Calculated properties

[ωB97M-V/C-PCM//B3LYP-D4] aqueous-phase Si–Br bond cleavage by H2O in a Si(SiH3)3–Br cluster representing silicon after halogen etching, with 1 more explicit water, in pure H2O, adduct-forming associative path (remark: this method missed its lab check; the change with temperature is unreliable; rough, as its top isn't a saddle): log10 of the Eyring rate per bond in s⁻¹ (80 °C, in pure water) = 2.5, log10 of the Eyring rate per bond in s⁻¹ (160 °C, in pure water) = 3.1
[DFT (r2SCAN)] a-InGaZnO (In:Ga:Zn = 1:3:6), Zn atom (bonded to 4 O; 3.46 Å from the defect) at an O vacancy holding one H (charge +1; as H on metal; the missing O was bonded to 2 Ga and 2 Zn; nearest metals Zn at 1.8 Å, Ga at 1.9 Å, Ga at 2.4 Å, Zn at 2.4 Å and Ga at 3.5 Å) (remark: not checked against measurements; a learned potential made the glass; without the cell's charged background, about 0.2 eV higher per unit of positive charge; with the core hole its sign may differ): initial-state Zn 1s binding-energy shift (relative to its element's mean in the defect-free film) = 0.01 eV, initial-state Zn 1s binding-energy shift (relative to the same atom without the defect) = 0.04 eV
[binary-encounter-Bethe (BEB) theory on G0W0 levels//ωB97X-D3(BJ)] gaseous SiH(NMe2)2, name: bis(dimethylamido)hydridosilicon (remark: not checked against measurements): electron-impact ionization rate coefficient (Maxwellian electrons, kT = 2 eV) = 1e-15 m³/s, electron-impact ionization rate coefficient (Maxwellian electrons, kT = 3 eV) = 6.2e-15 m³/s, electron-impact ionization rate coefficient (Maxwellian electrons, kT = 5 eV) = 3.3e-14 m³/s, electron-impact ionization rate coefficient (Maxwellian electrons, kT = 10 eV) = 1.6e-13 m³/s
[r2SCAN+rVV10] amorphous-phase InGaZnO4, reaction In-O + H2 → In-H + H-O of one molecule with one In-O bond, at one 2.09 Å In–O bond chosen for a low-energy transition state, attacked In bonded to 5 O, leaving O bonded to 1 Zn and 2 In at 93° and 132° to that bond, in the product (remark: a learned potential made the glass; other bonds change too; reducing the cations instead may be far more favourable): Bader charge of the attacked In = 1.76 e, Bader charge of the leaving O = -1.28 e, Bader charge of the molecule's attacking H = -0.36 e, Bader charge of the transferred H = 0.59 e
[PBEsol on r2SCAN geometries] Rh atom dissolved interstitially in amorphous GeO2, lowest-energy site per supercell, averaged over supercells (remark: not checked against measurements; a learned potential made the glass): transition level above valence band (+3/+2) = 0.27 eV, transition level above valence band (0/-1) = 2.74 eV
[r2SCAN+rVV10] amorphous-phase La2Si2O7, one triplet O2 molecule, lowest-energy interstitial site of one cell, centre 2.35 Å from the nearest pristine host atom, shortest nonbonded contact O···O 2.45 Å, static configuration (remark: a learned potential made the glass; the search can miss sites where the gas takes an electron or reacts): Bader charge of the molecule = -0.09 e, share of the free molecule's spin that stays on it = 0.94, bond length in the molecule = 1.222 Å, largest displacement of an atom of the glass = 0.34 Å, strain energy of the glass = 0.21 eV
[ωB97M-V//ωB97X-D3(BJ)] gas-phase silylation NbH3Cp2 + Si2H6 → NbH2(SiH3)Cp2 + SiH4: Eckart tunneling factor at the highest transition state (100 °C) = 1, Eckart tunneling factor at the highest transition state (200 °C) = 1, Eckart tunneling factor at the highest transition state (300 °C) = 1, Eckart tunneling factor at the highest transition state (400 °C) = 1
[optB88-vdW//rev-vdW-DF2] adsorbed OH on the rhodium (211) surface already bearing 1.7 methylcyclopentadienyl groups per square nanometer, surface cell area 1.78 nm² (remark: the same calculation in rev-vdW-DF2 missed its lab check on clean surfaces; the layer has a lower arrangement that the search missed): formation energy (against H2O(g) and H2(g)) = -0.67 eV
[r2SCAN+rVV10] amorphous-phase Y2O3, reaction Y-O + H2 → Y-H + H-O of one molecule with one Y-O bond, one representative 2.29 Å bond, the attacked yttrium having 6 O neighbours and the leaving O having 4 Y neighbours at 99°, 114° and 120° from the bond, in the reacted configuration (remark: a learned potential made the glass; other bonds change too; the molecule splits at another bond first; the attacked bond doesn't fully break): Bader charge of the attacked Y = 2.24 e, Bader charge of the leaving O = -1.43 e, Bader charge of the molecule's attacking H = -0.67 e, Bader charge of the transferred H = 0.60 e
[PBEsol on r2SCAN geometries] trigonal V2N (No. 162), point defect Zn_V, Δμi ≤ 0 and vacancy E_f ≥ 0 as the only bounds on the rich limits, no limits from other compounds (remark: not checked against measurements): solution energy (V-rich, Zn from bulk Zn) = 2.73 eV, solution energy (N-rich, Zn from bulk Zn) = 1.04 eV
[DFT (r2SCAN)] an O vacancy with added H near the interface of Al2O3 on GaN(0001), 1.1 Å into the amorphous Al2O3 from interface 1, the Ga face, (0001), of GaN against Al2O3 (remark: one site in one model; the passivant doesn't stay bonded at the defect; includes a wider rearrangement of the stack; the same calculation in HSE06 missed its lab check): transition level above valence band of GaN (+3/+1) = 0.67 eV
[r2SCAN+rVV10] (Ca, W)-codoped t-ZrO2 (P42/nmc) with dopants on 3.12% and 3.12% of cation sites, respectively, cell and ions relaxed to zero stress, single Zr30CaWO64 SQS cell (remark: not checked against measurements): Hill bulk modulus = 153 GPa, Hill shear modulus = 51 GPa
[LAK on r2SCAN geometries] a-InGaZnO (In:Ga:Zn = 5:1:3), O atom (bonded to 1 Ga and 2 Zn; 2.87 Å from the defect) at an O vacancy holding two H (charge 0; as two H on metals; the missing O was bonded to 2 In, 1 Ga and 1 Zn; nearest metals Zn at 2.1 Å, Ga at 2.1 Å, In at 2.2 Å, In at 2.3 Å and In at 3.4 Å) (remark: such values missed their lab check; a learned potential made the glass; the sign means little, as η is near 1): quadrupole coupling C_Q of ¹⁷O = 3.97 MHz
[DFT (r2SCAN)] a-InGaZnO (In:Ga:Zn = 1:3:2), Zn atom (bonded to 4 O; 3.74 Å from the defect) at interstitial H (charge -1; as a hydroxyl; nearest metals Ga at 2.4 Å, Zn at 2.5 Å, In at 2.6 Å, Zn at 2.8 Å and Zn at 2.8 Å) (remark: not checked against measurements; a learned potential made the glass; metals trap two of the electrons, and in HSE06 such forms are almost never as stable as charge +1; without the cell's charged background, about 0.2 eV higher per unit of positive charge; with the core hole its sign may differ): initial-state Zn 1s binding-energy shift (relative to its element's mean in the defect-free film) = 0.30 eV, initial-state Zn 1s binding-energy shift (relative to the same atom without the defect) = 0.47 eV
[DD-RSH-CAM] GaP, point defect Bi_Ga: distance from the Bi atom to its nearest neighbour, P (charge +2) = 2.56 Å, displacement of the Bi atom from the lattice site (charge +2) = 0.07 Å, distance from the Bi atom to its nearest neighbour, P (charge +1) = 2.60 Å, displacement of the Bi atom from the lattice site (charge +1) = 0.01 Å, distance from the Bi atom to its nearest neighbour, P (charge 0) = 2.63 Å, displacement of the Bi atom from the lattice site (charge 0) = 0.35 Å
[r2SCAN+rVV10] amorphous-phase GeSe, reaction Ge-Se + NH3 → Ge-NH2 + H-Se of one molecule with one Ge-Se bond, one site chosen for a low-lying TS, d(Ge–Se) = 2.5 Å, ∠Ge–Se–Ge = 93°, 2 Se on the attacked Ge, 2 Ge on the leaving Se (remark: a learned potential made the glass): zero-point correction to the energy of the molecule beside the bond before it reacts (relative to the free gas and the empty glass) = 0.12 eV